CsAlSe2 (Ama2, No. 40), on the lattice of CsAlTe2; RS-DDH; calculated band gap: 4.42 eV
hexagonal MoP, +1.6% uniaxial strain along [1-100]; r2SCAN meta-GGA; lattice constant a: 3.272 Å; lattice constant c: 3.168 Å; density: 7.247 g/cm³; mean distance to the nearest neighbour: 2.455 Å; shortest distance from P to its first shell of neighbours: 2.455 Å; longest distance from P to its first shell of neighbours: 2.465 Å [lab value: unstrained MoP (hP2, P-6m2): a = 3.23 Å; unstrained MoP (hexagonal, P-6m2): density 7.34 g/cm³ (298 K)]
RbK2Cu3Cl6 (C2/m, No. 12); HSE06 hybrid DFT (remark: doubtful: it includes the strain energy of another functional's geometry); energy of mixing from KCuCl2 and RbCuCl2 in the R-3m structure: 0.162 meV/atom
ordered Cd0.5Zn0.5Te (R3m, No. 160); BEEF-vdW; calculated band gap: 0.56 eV
InGa4As2Sb3 (Imm2, No. 44); HISS; mean electron mass: 0.06 electron masses
ScAgCd2 (Fm-3m, No. 225), on the lattice of ScAgZn2; DFT (PBEsol); lowest optical phonon at the zone centre (negative if imaginary): 164.1 cm⁻¹
Ta3Ru (Cmcm, No. 63); r2SCAN meta-GGA; energy of formation: -0.27 eV per atom
Ba2Sn3PbO6 (P1, No. 1); HSE06 hybrid DFT; calculated band gap: 1.84 eV
ordered Mg0.75Zn0.25Se (R-3m, No. 166); HSEsol; calculated smallest direct gap: 2.139 eV
Fe2Mn5CoAl4 (I4mm, No. 107); DFT (PBEsol) (remark: doubtful); calculated band gap: 0.00 eV
Ba2ZnAgN (P4/mmm, No. 123); SOGGA; density of states within about 0.2 eV of the Fermi level: 0.603 states/eV per atom
WSTe (Pm, No. 6); rVV10; volume: 23.2 Å³ per atom
BAl4As5 (I-4); DD-RSH-CAM; calculated band gap: 1.99 eV
Ta4AgPd5 (Cmmm, No. 65); r2SCAN meta-GGA; volume: 16.1 Å³ per atom
ZrPSe (Immm); optB88-vdW; density of states within about 0.2 eV of the Fermi level: 0.192 states/eV per atom
Hf2RuCu (Fm-3m), +0.8% uniaxial strain along [110]; WC; density of states within about 0.2 eV of the Fermi level: 0.749 states/eV per atom; mean Fermi velocity: 3.745 10⁵ m/s